Task: estimate the RPBE//rev-vdW-DF2 result for SiCl3I adsorbed on the Ni/Si-terminated NiSi(111) surface (remark: the same calculation in rev-vdW-DF2 missed its lab check).
Answer: E_ads (negative if bound) 0.23 eV and formation energy w.r.t. HCl(g) + SiH4(g) + HI(g) + H2(g) -2.39 eV

Task: estimate the HSE06 on r2SCAN geometries result for a Ga atom (bonded to 4 O; 3.29 Å from the defect) at an O vacancy holding one H (charge -1; as H on metal; the missing O was bonded to 3 Ga; nearest metals Ga at 1.4 Å, Ga at 1.6 Å, Ga at 2.2 Å, Ga at 3.4 Å and Zn at 3.4 Å) in amorphous Ga-Zn-O with Ga:Zn = 2:1 (remark: such values missed their lab check; a learned potential made the glass; metals trap two of the electrons, and in HSE06 such forms are almost never as stable as charge +1).
Answer: C_Q (e²qQ/h) of ⁷¹Ga -12.7 MHz

Q: What does r2SCAN+rVV10 give for layered hexagonal (held flat) AlN with Zn on 8.33% of the cation sites and Si on 8.33% of the cation sites (clamped to the wurtzite phase's (0001) plane at +2% biaxial strain, one quasi-random Al40Zn4Si4N48 cell)?
A: The ECN of N is 3.8 and the average bond distance of N to its bonded neighbors is 1.861 angstrom.

Q: What does ωB97M-V//ωB97X-D3(BJ) give for the gas-phase dissociation GaMe3(C2H4)⁺ → GaMe3⁺ + C2H4 (remark: not checked against measurements)?
A: The dissociation energy D_0 is 0.64 eV.

Q: What does scalar-relativistic r2SCAN give for a neutral O atom interacting with a neutral Ru atom in vacuum (lowest electronic state found)?
A: The highest occupied molecular orbital energy at a separation of 1 Å is -4.11 eV, the highest occupied molecular orbital energy at a separation of 1.1 Å is -4.35 eV, the highest occupied molecular orbital energy at a separation of 1.2 Å is -4.59 eV, the highest occupied molecular orbital energy at a separation of 1.3 Å is -3.97 eV, the highest occupied molecular orbital energy at a separation of 1.4 Å is -4.53 eV and the highest occupied molecular orbital energy at a separation of 1.5 Å is -5.18 eV.

Task: estimate the PBEsol on r2SCAN+rVV10 geometries result for w-Al0.833Mg0.083Zr0.083N with a 180° domain wall on (11-20) (the armchair inversion boundary, one random arrangement of 240 sites) (remark: not checked against measurements).
Answer: domain wall energy 251 mJ/m² and average domain wall migration barrier per unit area for a one-step advance of a flat wall 210 mJ/m²

Q: What does r²SCAN give for a Ga atom (bonded to 4 O; to 5 O without the defect; 2.29 Å from the defect) at an O vacancy (charge 0; the missing O was bonded to 1 In and 3 Ga; nearest metals Ga at 1.8 Å, Ga at 2.3 Å, Ga at 2.3 Å, In at 2.4 Å and Ga at 3.6 Å) in amorphous InGaZnO4 (remark: not checked against measurements; a learned potential made the glass; it may ionize in a larger cell; with the core hole its sign may differ)?
A: The initial-state Ga 1s binding energy relative to the average for gallium in the defect-free film is 0.32 eV and the change in the atom's initial-state Ga 1s binding energy on introducing the defect is 0.24 eV.

Q: What does r2SCAN+rVV10//rev-vdW-DF2 give for AlH3(N(CH3)3) adsorbed on Al/Ni-terminated NiAl(110) precovered with 12.8 Al per nm² (0.94 nm² cell) (remark: the same calculation in rev-vdW-DF2 missed its lab check on clean surfaces)?
A: The E_ads (negative if bound) is -1.23 eV and the change in E_ads with respect to the pristine surface (positive = less strongly bound) is 1.11 eV.